[r2SCAN+D3(BJ)-ATM] Ba2SrWO6 in C2/m, (010) surface, 9.0 Å film: calculated E_gap = 2.79 eV
[HSE06+D3] InGa3Se3S in Pm, sheet, 1 layer (remark: doubtful): ionization potential (IP) = 6.42 eV
[DFT (PBEsol)] tetragonal In4AlP4Sb in I-4m2, Ge_P defect (next to 4 In), 1 out of 12: electronic density of states near the Fermi level (within about 0.4 eV) = 0.130 states/eV per atom
[DFT (r2SCAN)] tetragonal RuRh2Pt in I4/mmm, (100) facet, 5.7 Å thick: average distance from each atom to its closest neighbor = 2.635 Å, film thickness measured between the outermost atomic centers = 3.706 Å, shortest nearest-neighbor distance = 2.621 Å
[DFT (LDA)] antifluorite Mg2Si, (111) facet, 14.6 Å thick: ionization potential (IP) = 3.48 eV
[r2SCAN+rVV10] hexagonal BN, 2D sheet, 5 layers thick: average distance from each atom to its closest neighbor = 1.445 Å, geometric thickness (center to center of the outermost atoms) = 13.10 Å, mean interlayer distance = 3.275 Å
[DFT (r2SCAN)] tetragonal MgMnAu14 in P4/mmm, neutral H_i defect, supercell of 32 atoms: electronic density of states near the Fermi level (within about 0.4 eV) = 0.291 states/eV per atom, spin polarization around the Fermi energy = -8.36 %, total magnetization of the cell = 9.189 μ_B, maximum site-projected spin moment = 4.451 μ_B
[hybrid DFT (HSE06)] WO2Cl2, 2D sheet: electron affinity χ = 5.83 eV